double perovskite La$_2$MgZrO$_6$, (010) surface, against: GaAs by G0W0@r2SCAN, with the vacuum from r2SCAN => IP (G0W0) 7.42 eV, EA (G0W0) 0.26 eV
Li7Ag32AuF40 [P1] by r²SCAN => computed VBM–CBM gap 0.32 eV
AgAl$_2$AsS$_2$ [#36] by HSE06 with spin-orbit coupling where it matters, averaged at 300 K, over all directions => average hole effective mass (HSE06) 0.48 mₑ
Cs$_7$AsS$_2$ [#71] by HSE06+D3 => magnetization M 0.00 μB per atom
Co2TaAl [P4/mmm], (100) surface by r²SCAN => γ$_{surf}$ 2.38 J/m2
Ta$_2$MoN$_3$ [#189] by r²SCAN => B$_0$ 357 GPa
Ni$_4$VW$_3$O$_{16}$ [#5] by r²SCAN => B$_0$ 179 GPa
HgTe [#154] by HSE06+D3 => formation energy from the elements -0.18 eV/atom [experimental value: HgTe (F-43m): formation enthalpy = -7.6 kcal/mol (298 K)]
Sc$_3$Al$_5$O$_{12}$ [#230] by r²SCAN => mass per unit volume 3.86 g cm⁻³, energy relative to competing phases 27 meV per atom, cohesive energy of the solid 6.69 eV/atom
ZnNiF$_6$ [#148] by r2SCAN+rVV10 => computed VBM–CBM gap 1.88 eV
NbIrSn [#216], spin polarization neglected by r²SCAN => mass per unit volume 11.24 g cm⁻³, cohesive energy of the solid 6.26 eV/atom
CdSiN$_2$ [#33] by r²SCAN => electronic dielectric permittivity ε$_{el}$ (r2SCAN meta-GGA) 5.25
La$_4$Cu$_3$WO$_{12}$ [#14] by r2SCAN+U => mass per unit volume 7.23 g cm⁻³, energy relative to competing phases 46 meV per atom
AsSe$_2$ [#5] by r²SCAN => electronic dielectric permittivity ε$_{el}$ (r2SCAN meta-GGA) 10.09
Cu$_6$SnWS$_8$ [#115] by r²SCAN => B$_0$ 82 GPa
Y$_6$CdTcSi$_8$O$_{28}$ [#1], (110) surface by r²SCAN => γ$_{surf}$ 1.21 J/m2